Calculated properties

| Formula | System | Method | Remark | Built-in voltage (top electron barrier minus bottom, at zero displacement field) [V] |
|---|---|---|---|---|
| a shorted capacitor of polar (Pca21) Hf0.5Zr0.5O2 (111) between Ru(0001) electrodes | 6 cation planes thick, ordered alloy, hcp Ru strained to fit the film, abrupt single-domain model, polarization counted from cubic fluorite, with Ta in place of the metal of the electrode's first plane at its top interface | LDA on r²SCAN+rVV10 geometries | not checked against measurements; an electrode reconstructed; such voltages were far off in lab checks, mostly with the wrong sign | -0.56 |
| ferroelectric Pca2_1 Hf0.5Zr0.5O2(001) film sandwiched between Ti-terminated TiN(111) electrodes under short-circuit conditions | 8 cation planes thick, ordered alloy, rock-salt TiN strained to fit the film, abrupt single-domain model, polarization counted from cubic fluorite, with Al in place of the metal of the electrode's first plane at its top interface | r²SCAN+rVV10 | not checked against measurements; electrons in the film probably pin an interface's barrier; such voltages were far off in lab checks, mostly with the wrong sign | -0.16 |
| a shorted capacitor of polar (Pca21) ZrO2 (001) between W(110) electrodes | 8 cation planes thick, bcc W strained to fit the film, abrupt single-domain model, polarization counted from cubic fluorite, with 1/2 O removed and 1/2 N added for each outermost cation at its top interface | TASK on r²SCAN+rVV10 geometries | not checked against measurements; such voltages were far off in lab checks, mostly with the wrong sign | -0.33 |
| wurtzite Al0.67Sc0.33N(0001) film sandwiched between Ti-terminated TiN(111) electrodes under short-circuit conditions | 8 cation planes thick, ordered alloy with zigzag chains of the rarer cation, rock-salt TiN strained to fit the film, abrupt single-domain model, with Nb in place of the metal of the electrode's first plane at its top interface | LDA on r²SCAN+rVV10 geometries | not checked against measurements; the electrode is strained by up to 5.6%; such voltages were far off in lab checks, mostly with the wrong sign | -0.04 |
| ferroelectric Pca2_1 Hf0.5Zr0.5O2(001) film sandwiched between Ta-terminated TaN(111) electrodes under short-circuit conditions | 8 cation planes thick, ordered alloy, rock-salt TaN strained to fit the film, abrupt single-domain model, polarization counted from cubic fluorite, with 1/2 O removed and 1/2 F added for each outermost cation at its top interface | LDA on r²SCAN+rVV10 geometries | not checked against measurements; an electrode reconstructed; such voltages were far off in lab checks, mostly with the wrong sign | 0.05 |
| shorted metal-ferroelectric-metal structure of Pca2_1 ZrO2(111) with Ru(0001) as top and bottom electrodes | 6 cation planes thick, hcp Ru strained to fit the film, abrupt single-domain model, polarization counted from cubic fluorite, with 1/2 F added for each outermost cation at its top interface | LDA on r²SCAN+rVV10 geometries | not checked against measurements; rough, as the potential in the film isn't linear; such voltages were far off in lab checks, mostly with the wrong sign | -0.01 |
| wurtzite-phase AlN(0001) layer between two platinum (111) contacts held at the same potential | 8 cation planes thick, fcc Pt strained to fit the film, abrupt single-domain model, with 1/3 N removed and 1/3 O added for each outermost cation at its top interface | RPBE on r²SCAN+rVV10 geometries | not checked against measurements; an electrode reconstructed; such voltages were far off in lab checks, mostly with the wrong sign | -0.43 |
| short-circuited RuAl(110)/Hf0.5Zr0.5O2(001)/RuAl(110) capacitor with a ferroelectric Pca2_1 film | 8 cation planes thick, ordered alloy, CsCl-type RuAl strained to fit the film, abrupt single-domain model, polarization counted from cubic fluorite, with 1/2 O removed and 1/2 F added for each outermost cation at its top interface | TASK on r²SCAN+rVV10 geometries | not checked against measurements; such voltages were far off in lab checks, mostly with the wrong sign | 0.17 |